## K2Li2ThO4 (C2/m), -1.5% biaxial strain in the (001) plane
PBEsol results
energy relative to the unstrained structure: 2.397 meV/atom
mean in-plane stress σ$_{∥}$ (positive = tensile): -1.600 GPa

## ZnTe, [001]–[110] shear strain: +3%
optB88-vdW results
energy relative to the unstrained structure: 2.152 meV/atom
σ$_{shear}$: 0.748 GPa

## AlB2-type MgB$_{2}$ (P6/mmm, hexagonal), [11$\bar{2}$0] axis strained uniaxially by +1.5%
PET-OMAD-S (machine-learned potential) results
energy relative to the unstrained structure: 2.856 meV/atom
σ$_{uniaxial}$ (tensile > 0): 6.460 GPa

## Te (P3$_{1}$21, trigonal), [0001] axis strained uniaxially by +1%
PBEsol+D3 results
remark: doubtful: it relaxed to a cell whose proportions differ from the given one's by over 8%
energy relative to the unstrained structure: 0.630 meV/atom
σ$_{uniaxial}$ (tensile > 0): 0.630 GPa

## rhombohedral LaAlO3 (R-3c), +0.8% biaxial strain in the (10-10) plane
r2SCAN results
energy relative to the unstrained structure: 1.064 meV/atom
mean in-plane stress σ$_{∥}$ (positive = tensile): 2.749 GPa

## Zn$_{6}$S$_{5}$Te (Cm, monoclinic), [010] axis strained uniaxially by -1%
r2SCAN+D4 results
energy relative to the unstrained structure: 0.608 meV/atom
σ$_{uniaxial}$ (tensile > 0): -0.946 GPa

## LaCuO$_{3}$ (R$\bar{3}$c, rhombohedral), (10$\bar{1}$0) biaxial strain, ε$_{∥}$ = -1.5%, ε$_{⊥}$ = 0
PET-OMAD-S (machine-learned potential) results
energy relative to the unstrained structure: 5.504 meV/atom
mean in-plane stress σ$_{∥}$ (positive = tensile): -5.399 GPa

## Na$_{3}$Li$_{3}$TePo$_{2}$ (Imm2, orthorhombic), +2.25% axial strain along [001] at fixed cross-section
r2SCAN results
energy relative to the unstrained structure: 1.669 meV/atom
σ$_{uniaxial}$ (tensile > 0): 0.803 GPa

## lonsdaleite Si, under biaxial strain of -1.5% in the (10$\bar{1}$0) plane
WC results
energy relative to the unstrained structure: 6.206 meV/atom
mean in-plane stress σ$_{∥}$ (positive = tensile): -3.303 GPa

## Mg$_{3}$ZnO$_{4}$ (P3m1, trigonal), [0001] axis strained uniaxially by +1%
rigid-ion Morse (force field) results
energy relative to the unstrained structure: 0.462 meV/atom
σ$_{uniaxial}$ (tensile > 0): 1.274 GPa

## HfPt$_{2}$Au (I4/mmm, tetragonal), under biaxial strain of +0.5% in the (001) plane
PET-MAD-S 1.6 (machine-learned potential) results
energy relative to the unstrained structure: 0.669 meV/atom
mean in-plane stress σ$_{∥}$ (positive = tensile): 1.281 GPa

## SrCaIr4Ge4 (Cmmm), +1% biaxial strain in the (001) plane
PET-OMat-S (machine-learned potential) results
energy relative to the unstrained structure: 2.426 meV/atom
mean in-plane stress σ$_{∥}$ (positive = tensile): 2.003 GPa

## brookite TiO$_{2}$ (Pbca, orthorhombic), [001] axis strained uniaxially by +1.6%
GFN1-xTB (tight binding) results
energy relative to the unstrained structure: 1.441 meV/atom
σ$_{uniaxial}$ (tensile > 0): 2.962 GPa

## chalcopyrite CuGaTe$_{2}$, [100] axis strained uniaxially by +2%
PBEsol results
energy relative to the unstrained structure: 1.593 meV/atom
σ$_{uniaxial}$ (tensile > 0): 0.973 GPa

## CsRbCd$_{2}$P$_{2}$ (P4mm, tetragonal), (001) biaxial strain, ε$_{∥}$ = +1.6%, ε$_{⊥}$ = 0
r2SCAN results
energy relative to the unstrained structure: 3.284 meV/atom
mean in-plane stress σ$_{∥}$ (positive = tensile): 1.096 GPa

## Zn$_{4}$SeSPo$_{2}$ (I$\bar{4}$, tetragonal), [110] axis strained uniaxially by +2%
PBEsol results
energy relative to the unstrained structure: 1.929 meV/atom
σ$_{uniaxial}$ (tensile > 0): 1.206 GPa

## GaBP$_{2}$ (P$\bar{4}$m2, tetragonal), [100] axis strained uniaxially by -0.8%
PBEsol results
energy relative to the unstrained structure: 0.726 meV/atom
σ$_{uniaxial}$ (tensile > 0): -1.730 GPa

## GaCl (C2/m, monoclinic), [100]–[010] shear strain: +1.2%
rVV10 results
remark: doubtful: it relaxed to a cell whose proportions differ from the given one's by over 8%
energy relative to the unstrained structure: 0.133 meV/atom
σ$_{shear}$: 0.130 GPa

## FeB-type MnB (Pnma), -2% biaxial strain in the (100) plane
HSE06 results
remark: doubtful
energy relative to the unstrained structure: 9.187 meV/atom
mean in-plane stress σ$_{∥}$ (positive = tensile): -7.873 GPa

## LaYO$_{3}$ (P3m1, trigonal), (0001) biaxial strain, ε$_{∥}$ = -2.25%, ε$_{⊥}$ = 0
r2SCAN results
energy relative to the unstrained structure: 19.09 meV/atom
mean in-plane stress σ$_{∥}$ (positive = tensile): -9.190 GPa

## NaGeSb (P6$_{3}$mc, hexagonal), under biaxial strain of -1% in the (0001) plane
vdW-DF-cx results
energy relative to the unstrained structure: 1.372 meV/atom
mean in-plane stress σ$_{∥}$ (positive = tensile): -0.761 GPa

## Hg$_{4}$SiGe$_{3}$Te$_{4}$ (P3m1, trigonal), (0001) biaxial strain, ε$_{∥}$ = -2.25%, ε$_{⊥}$ = 0
r2SCAN results
remark: doubtful
energy relative to the unstrained structure: 4.795 meV/atom

## In$_{7}$Sn$_{2}$ (P$\bar{3}$1m, trigonal), (11$\bar{2}$0) biaxial strain, ε$_{∥}$ = +1.6%, ε$_{⊥}$ = 0
HSE06 results
energy relative to the unstrained structure: 3.735 meV/atom
mean in-plane stress σ$_{∥}$ (positive = tensile): 1.415 GPa

## Mg$_{2}$CdHgZn$_{2}$Te$_{6}$ (P2, monoclinic), under biaxial strain of +2.4% in the (001) plane
PET-OMat-S (machine-learned potential) results
energy relative to the unstrained structure: 7.843 meV/atom
mean in-plane stress σ$_{∥}$ (positive = tensile): 1.678 GPa

## beta-As2Te3 (R-3m), -1.5% uniaxial strain along [0001]
rVV10 results
energy relative to the unstrained structure: 0.694 meV/atom
σ$_{uniaxial}$ (tensile > 0): -0.526 GPa

## Al$_{3}$P$_{2}$Sb (P3m1, trigonal), [11$\bar{2}$0] axis strained uniaxially by -1.6%
mBEEF results
energy relative to the unstrained structure: 2.291 meV/atom
σ$_{uniaxial}$ (tensile > 0): -1.965 GPa

## HgTe (F$\bar{4}$3m, cubic), (001) biaxial strain, ε$_{∥}$ = +2.4%, ε$_{⊥}$ = 0
LAK results
energy relative to the unstrained structure: 9.542 meV/atom
mean in-plane stress σ$_{∥}$ (positive = tensile): 1.564 GPa

## Mg$_{2}$CdZn$_{2}$O$_{5}$ (R$\bar{3}$m, rhombohedral), [1$\bar{1}$00] axis strained uniaxially by +1.5%
r2SCAN results
energy relative to the unstrained structure: 1.450 meV/atom
σ$_{uniaxial}$ (tensile > 0): 3.156 GPa

## CdZn$_{4}$S$_{3}$Te$_{2}$ (R3m, rhombohedral), under biaxial strain of +1.5% in the (11$\bar{2}$0) plane
r2SCAN results
energy relative to the unstrained structure: 3.694 meV/atom
mean in-plane stress σ$_{∥}$ (positive = tensile): 1.617 GPa

## ZnO, [1$\bar{1}$00]–[11$\bar{2}$0] shear strain: +3.6%
r2SCAN results
energy relative to the unstrained structure: 1.967 meV/atom
σ$_{shear}$: 1.492 GPa

## In$_{5}$GaAsPSb$_{4}$ (Cm, monoclinic), +1% axial strain along [100] at fixed cross-section
PBEsol results
energy relative to the unstrained structure: 0.697 meV/atom
σ$_{uniaxial}$ (tensile > 0): 0.721 GPa

## SrCaO$_{2}$ (I4$_{1}$/amd, tetragonal), +3% axial strain along [110] at fixed cross-section
rigid-ion Morse (force field) results
energy relative to the unstrained structure: 6.143 meV/atom
σ$_{uniaxial}$ (tensile > 0): 4.170 GPa